Task: estimate the r²SCAN+rVV10 result for Mg8MoCd7AlSn15As32 in P-4.
Answer: ρ_calc 5.01 g/cm³, formation energy ΔEcp relative to the most competing phases 41 meV per atom and energy of cohesion 3.14 eV/atom

Task: estimate the r2SCAN result for Ti6SiN4 in Cmcm.
Answer: ρ_calc 5.05 g/cm³, formation energy ΔEcp relative to the most competing phases 35 meV per atom, energy of cohesion 6.33 eV/atom and electronic DOS g(EF) 0.54 per eV per atom

Task: estimate the r²SCAN+rVV10 result for Cs2LiLuCl6 in Fm-3m.
Answer: ρ_calc 4.01 g/cm³, formation energy ΔEcp relative to the most competing phases -27 meV per atom and energy of cohesion 4.08 eV/atom

Q: What does r²SCAN+D4 give for VO2F·H2O in P1?
A: The ρ_calc is 2.77 g/cm³ and the formation energy ΔEcp relative to the most competing phases is 12 meV per atom.

In experiments on Mg2Sn (Fm-3m), the density is 3.592 g/cm³.
Task: estimate the r2SCAN result for antifluorite Mg2Sn.
Answer: ρ_calc 3.60 g/cm³, formation energy ΔEcp relative to the most competing phases -65 meV per atom and energy of cohesion 2.49 eV/atom

Task: estimate the r²SCAN+U+rVV10 result for CdV2F12 in P21.
Answer: ρ_calc 3.83 g/cm³ and formation energy ΔEcp relative to the most competing phases -16 meV per atom

Q: What does r²SCAN+rVV10 give for YAsS in Cmce?
A: The ρ_calc is 5.26 g/cm³, the formation energy ΔEcp relative to the most competing phases is 9 meV per atom, the energy of cohesion is 5.32 eV/atom and the electronic DOS g(EF) is 0.00 per eV per atom.

When SiO2 (amorphous, fused quartz fiber) is measured, the density is 2.2 g/cm³. When SiO2 (phase not stated) is measured, the cohesive energy is 1861.3 kJ/mol (atomization enthalpy from thermochemical formation enthalpies).
Task: estimate the r2SCAN result for sodalite-type SiO2.
Answer: ρ_calc 1.68 g/cm³, formation energy ΔEcp relative to the most competing phases 20 meV per atom and energy of cohesion 6.45 eV/atom

Task: estimate the r²SCAN+rVV10 result for Al4B6O15 in P21.
Answer: ρ_calc 3.04 g/cm³, formation energy ΔEcp relative to the most competing phases 98 meV per atom and energy of cohesion 6.63 eV/atom

Task: estimate the r2SCAN result for Ta41Sb8Se8 in C2.
Answer: ρ_calc 12.91 g/cm³, energy of cohesion 6.68 eV/atom and electronic DOS g(EF) 0.603 per eV per atom

Q: What does r²SCAN+rVV10 give for InGa7Sb8 in F-43m?
A: The ρ_calc is 5.61 g/cm³, the formation energy ΔEcp relative to the most competing phases is 10 meV per atom and the energy of cohesion is 3.08 eV/atom.

Q: What does r²SCAN+U give for Co2Ga4O9 in C2/m?
A: The ρ_calc is 5.98 g/cm³.

Q: What does r2SCAN give for SrFeO4 in I41/amd?
A: The ρ_calc is 3.75 g/cm³, the formation energy ΔEcp relative to the most competing phases is 72 meV per atom and the energy of cohesion is 4.81 eV/atom.

Q: What does r2SCAN give for La8O10F3 in R-3m?
A: The ρ_calc is 6.42 g/cm³, the formation energy ΔEcp relative to the most competing phases is 48 meV per atom, the energy of cohesion is 6.76 eV/atom and the electronic DOS g(EF) is 0.19 per eV per atom.

Task: estimate the r²SCAN+rVV10 result for MgZnP2Se6 in P21.
Answer: ρ_calc 4.43 g/cm³, formation energy ΔEcp relative to the most competing phases 2 meV per atom and energy of cohesion 3.23 eV/atom

Q: What does r²SCAN+rVV10 give for Ta35AgTe5Se5 in P4?
A: The ρ_calc is 13.50 g/cm³, the formation energy ΔEcp relative to the most competing phases is 42 meV per atom, the energy of cohesion is 7.20 eV/atom and the electronic DOS g(EF) is 0.66 per eV per atom.

Q: What does r2SCAN give for NaSc6Hf2N9 in R3m?
A: The ρ_calc is 6.05 g/cm³, the formation energy ΔEcp relative to the most competing phases is 14 meV per atom and the energy of cohesion is 6.51 eV/atom.

In experiments on TaN (hexagonal, P-62m), the density is 14.36 g/cm³ (theoretical (X-ray) density) and the cohesive energy is 7.8 eV per atom (atomization enthalpy at 298 K, thermochemical cycle).
Q: What does r2SCAN give for θ-TaN in P-6m2?
A: The ρ_calc is 15.03 g/cm³, the formation energy ΔEcp relative to the most competing phases is 22 meV per atom and the energy of cohesion is 7.71 eV/atom.

Task: estimate the r2SCAN result for Ta2Nb3C4 in C2/m.
Answer: ρ_calc 10.37 g/cm³, formation energy ΔEcp relative to the most competing phases 33 meV per atom, energy of cohesion 7.97 eV/atom and electronic DOS g(EF) 0.28 per eV per atom

Q: What does r2SCAN give for SnSiO3 in P2/c?
A: The ρ_calc is 4.35 g/cm³ and the energy of cohesion is 5.63 eV/atom.

Q: What does r2SCAN give for Cd2SiSeF6 in I-42d?
A: The ρ_calc is 4.82 g/cm³, the formation energy ΔEcp relative to the most competing phases is 24 meV per atom and the energy of cohesion is 4.03 eV/atom.

Q: What does PBEsol give for MgNiGa in P4/nmm?
A: The ρ_calc is 5.40 g/cm³, the formation energy ΔEcp relative to the most competing phases is 108 meV per atom and the electronic DOS g(EF) is 0.63 per eV per atom.

Task: estimate the r2SCAN result for W2NiPt3 in Cm.
Answer: ρ_calc 19.31 g/cm³, formation energy ΔEcp relative to the most competing phases 3 meV per atom, energy of cohesion 6.55 eV/atom and electronic DOS g(EF) 0.56 per eV per atom

Task: estimate the r2SCAN result for YPdGa in Pnma.
Answer: ρ_calc 7.49 g/cm³, formation energy ΔEcp relative to the most competing phases -44 meV per atom, energy of cohesion 4.63 eV/atom and electronic DOS g(EF) 0.56 per eV per atom

Q: What does vdW-DF3-opt2 give for Cd3Sb2Br6 in R-3m?
A: The ρ_calc is 5.33 g/cm³ and the formation energy ΔEcp relative to the most competing phases is 23 meV per atom.

Q: What does r²SCAN+rVV10 give for ThCu2As2 in Pnma?
A: The ρ_calc is 9.12 g/cm³, the formation energy ΔEcp relative to the most competing phases is -14 meV per atom, the energy of cohesion is 4.91 eV/atom and the electronic DOS g(EF) is 0.09 per eV per atom.

Experimentally, MgO (Fm-3m) has a cohesive energy of 998.57 kJ/mol (298 K). Experimentally, MgO (magnesia, Fm-3m) has a density of 3.58 g/cm³.
Task: estimate the r2SCAN result for MgO in P63/mmc.
Answer: ρ_calc 3.57 g/cm³, formation energy ΔEcp relative to the most competing phases 66 meV per atom and energy of cohesion 5.18 eV/atom

In the lab, ScN (phase not stated) shows a density of 4.21 g/cm³ (theoretical density, cubic). In the lab, ScN (rock-salt, Fm-3m) shows a cohesive energy of 6.7 eV per atom.
Q: What does r2SCAN give for h-ScN in P63/mmc?
A: The ρ_calc is 3.66 g/cm³ and the energy of cohesion is 6.47 eV/atom.

Task: estimate the r2SCAN result for Ti26Pd27Sn25 in R3.
Answer: ρ_calc 7.72 g/cm³, formation energy ΔEcp relative to the most competing phases 33 meV per atom and energy of cohesion 4.63 eV/atom

In the lab, MoB4 (P63/mmc) shows a density of 6.176 g/cm³.
Q: What does r²SCAN+rVV10 give for MoB4 in P-3m1?
A: The ρ_calc is 5.40 g/cm³, the formation energy ΔEcp relative to the most competing phases is 12 meV per atom, the energy of cohesion is 6.50 eV/atom and the electronic DOS g(EF) is 0.17 per eV per atom.

Task: estimate the r2SCAN result for BaZrSb in P4/nmm.
Answer: ρ_calc 5.71 g/cm³, energy of cohesion 4.26 eV/atom and electronic DOS g(EF) 0.358 per eV per atom

Q: What does r2SCAN give for Na2BiNbO6 in R3?
A: The ρ_calc is 5.43 g/cm³, the formation energy ΔEcp relative to the most competing phases is 45 meV per atom and the energy of cohesion is 4.74 eV/atom.